C9H10N2O4S (space group P21)
functional: r2SCAN+rVV10
C 2p orbital occupancy per atom: 2.5
barycentre of the filled part of the C 2p band referenced to the valence band edge Ev: -5.11 eV
H 1s orbital occupancy per atom: 0.6
barycentre of the filled part of the H 1s band referenced to the valence band edge Ev: -6.50 eV
O 2p orbital occupancy per atom: 4.5
barycentre of the filled part of the O 2p band referenced to the valence band edge Ev: -3.57 eV

Sr2Eu(PO4)2 (space group R-3m)
functional: r²SCAN
O 2p orbital occupancy per atom: 4.9
barycentre of the filled part of the O 2p band referenced to the valence band edge Ev: -7.24 eV

BaSr2InO (space group P4/mmm)
functional: r2SCAN+rVV10
O 2p orbital occupancy per atom: 5.4
centroid of the occupied O 2p PDOS (EF = 0): -3.90 eV

BaPdZn2 (space group R3m)
functional: r²SCAN
Ba 5p orbital occupancy per atom: 6.0
centroid of the occupied Ba 5p PDOS (EF = 0): -14.24 eV
Pd 4d orbital occupancy per atom: 9.6
centroid of the occupied Pd 4d PDOS (EF = 0): -3.15 eV
Zn 3d orbital occupancy per atom: 10
centroid of the occupied Zn 3d PDOS (EF = 0): -7.49 eV

KTcH2Br8 (space group P-1)
functional: r2SCAN+rVV10
Br 4p orbital occupancy per atom: 5.3
barycentre of the filled part of the Br 4p band referenced to the valence band edge Ev: -1.85 eV

C4H16Br3CeO4 (space group P-1)
functional: r2SCAN+rVV10
Ce 5d orbital occupancy per atom: 1.2
barycentre of the filled part of the Ce 5d band referenced to the valence band edge Ev: -4.35 eV
Ce 4f orbital occupancy per atom: 1.2
barycentre of the filled part of the Ce 4f band referenced to the valence band edge Ev: -0.23 eV
H 1s orbital occupancy per atom: 0.5
barycentre of the filled part of the H 1s band referenced to the valence band edge Ev: -6.37 eV

GdInTe2 (space group R-3m)
functional: r2SCAN+rVV10
Gd 5d orbital occupancy per atom: 1.9
Gd 4f orbital occupancy per atom: 7.1
barycentre of the filled part of the Gd 4f band referenced to the valence band edge Ev: -6.48 eV
In 5s orbital occupancy per atom: 1.9
barycentre of the filled part of the In 5s band referenced to the valence band edge Ev: -4.20 eV
In 5p orbital occupancy per atom: 1.1

AgCdPuO5 (space group C2/c)
functional: r2SCAN+U
Ag 4d orbital occupancy per atom: 9.7
barycentre of the filled part of the Ag 4d band referenced to the valence band edge Ev: -2.03 eV
Cd 4d orbital occupancy per atom: 9.9
barycentre of the filled part of the Cd 4d band referenced to the valence band edge Ev: -7.20 eV
Pu 6d orbital occupancy per atom: 1.7
barycentre of the filled part of the Pu 6d band referenced to the valence band edge Ev: -4.28 eV

Sr3CeNp2N6 (space group C2/m)
functional: r²SCAN
Np 5f orbital occupancy per atom: 3.8
barycentre of the filled part of the Np 5f band referenced to the valence band edge Ev: -0.86 eV
N 2p orbital occupancy per atom: 4.2
barycentre of the filled part of the N 2p band referenced to the valence band edge Ev: -2.38 eV

Mn6ZnGe6 (space group P6/mmm)
functional: r²SCAN
Mn 3d orbital occupancy per atom: 5.9
centroid of the occupied Mn 3d PDOS (EF = 0): -2.41 eV
Zn 3d orbital occupancy per atom: 10
centroid of the occupied Zn 3d PDOS (EF = 0): -7.79 eV
Ge 4s orbital occupancy per atom: 1.5
centroid of the occupied Ge 4s PDOS (EF = 0): -9.07 eV

orthorhombic ditungsten carbide
functional: r²SCAN
W 5d orbital occupancy per atom: 4.9
centroid of the occupied W 5d PDOS (EF = 0): -3.98 eV
C 2p orbital occupancy per atom: 3.3
centroid of the occupied C 2p PDOS (EF = 0): -6.29 eV

SmSF (space group P4/nmm)
functional: r²SCAN
Sm 5d orbital occupancy per atom: 1.5
barycentre of the filled part of the Sm 5d band referenced to the valence band edge Ev: -3.76 eV
S 3p orbital occupancy per atom: 4.7
barycentre of the filled part of the S 3p band referenced to the valence band edge Ev: -1.70 eV
F 2p orbital occupancy per atom: 5.6
barycentre of the filled part of the F 2p band referenced to the valence band edge Ev: -5.68 eV

bismuth scandate (space group Pnma)
functional: r²SCAN
Bi 6s orbital occupancy per atom: 1.8
barycentre of the filled part of the Bi 6s band referenced to the valence band edge Ev: -8.11 eV
Bi 6p orbital occupancy per atom: 1.3
barycentre of the filled part of the Bi 6p band referenced to the valence band edge Ev: -3.77 eV
Sc 3d orbital occupancy per atom: 1.2
barycentre of the filled part of the Sc 3d band referenced to the valence band edge Ev: -3.07 eV

VRh2Ir8 (space group C2/m)
functional: r²SCAN
V 3d orbital occupancy per atom: 3.8
centroid of the occupied V 3d PDOS (EF = 0): -2.57 eV
Rh 4d orbital occupancy per atom: 8.2
centroid of the occupied Rh 4d PDOS (EF = 0): -3.24 eV
Ir 5d orbital occupancy per atom: 7.8
centroid of the occupied Ir 5d PDOS (EF = 0): -3.80 eV

V3W3B4 (space group Amm2)
functional: r²SCAN
V 3d orbital occupancy per atom: 3.9
centroid of the occupied V 3d PDOS (EF = 0): -2.59 eV
W 5d orbital occupancy per atom: 4.9
centroid of the occupied W 5d PDOS (EF = 0): -3.95 eV
B 2p orbital occupancy per atom: 2.6
centroid of the occupied B 2p PDOS (EF = 0): -4.83 eV

V2GaN (space group P63/mmc)
functional: r²SCAN
N 2p orbital occupancy per atom: 4.1
centroid of the occupied N 2p PDOS (EF = 0): -6.38 eV

NaMn2VF8 (space group Cmmm)
functional: r2SCAN+U
Mn 3d orbital occupancy per atom: 5.1
barycentre of the filled part of the Mn 3d band referenced to the valence band edge Ev: -1.95 eV
V 3d orbital occupancy per atom: 2.9
barycentre of the filled part of the V 3d band referenced to the valence band edge Ev: -2.16 eV
F 2p orbital occupancy per atom: 5.7
barycentre of the filled part of the F 2p band referenced to the valence band edge Ev: -4.60 eV

Ca2ScO3 (space group Immm)
functional: r²SCAN
Sc 3d orbital occupancy per atom: 1.6
centroid of the occupied Sc 3d PDOS (EF = 0): -4.24 eV
O 2p orbital occupancy per atom: 5.2
centroid of the occupied O 2p PDOS (EF = 0): -6.26 eV

P2H4I3 (space group C2/c)
functional: r2SCAN+rVV10
P 3p orbital occupancy per atom: 3.3
centroid of the occupied P 3p PDOS (EF = 0): -4.70 eV
H 1s orbital occupancy per atom: 0.9
centroid of the occupied H 1s PDOS (EF = 0): -6.41 eV
I 5p orbital occupancy per atom: 5.1
centroid of the occupied I 5p PDOS (EF = 0): -2.47 eV

Ta2Nb6Mo (space group P-1)
functional: r²SCAN
Ta 5d orbital occupancy per atom: 3.9
centroid of the occupied Ta 5d PDOS (EF = 0): -1.69 eV
Nb 4d orbital occupancy per atom: 4.2
centroid of the occupied Nb 4d PDOS (EF = 0): -1.73 eV
Mo 4d orbital occupancy per atom: 5.2
centroid of the occupied Mo 4d PDOS (EF = 0): -1.94 eV

Cs4MnAs2S8 (space group P-1)
functional: r2SCAN+rVV10
Cs 5p orbital occupancy per atom: 6.0
barycentre of the filled part of the Cs 5p band referenced to the valence band edge Ev: -8.10 eV
Mn 3d orbital occupancy per atom: 5.3
barycentre of the filled part of the Mn 3d band referenced to the valence band edge Ev: -2.41 eV
As 4s orbital occupancy per atom: 1.4
barycentre of the filled part of the As 4s band referenced to the valence band edge Ev: -13.36 eV

Sr4Ta3VO12 (space group Im-3m)
functional: r2SCAN+U
Ta 5d orbital occupancy per atom: 2.6
centroid of the occupied Ta 5d PDOS (EF = 0): -7.09 eV
V 3d orbital occupancy per atom: 3.4
centroid of the occupied V 3d PDOS (EF = 0): -2.42 eV
O 2p orbital occupancy per atom: 5.1
centroid of the occupied O 2p PDOS (EF = 0): -6.30 eV

LaAl (space group Pbcm)
functional: r²SCAN
La 5d orbital occupancy per atom: 2.3
centroid of the occupied La 5d PDOS (EF = 0): -1.65 eV
La 4f orbital occupancy per atom: 0.1
centroid of the occupied La 4f PDOS (EF = 0): -1.07 eV
Al 3p orbital occupancy per atom: 2.1
centroid of the occupied Al 3p PDOS (EF = 0): -1.99 eV

Rb3ScSb2Se6 (space group C2/m)
functional: r2SCAN+rVV10
Se 4p orbital occupancy per atom: 4.8
barycentre of the filled part of the Se 4p band referenced to the valence band edge Ev: -2.23 eV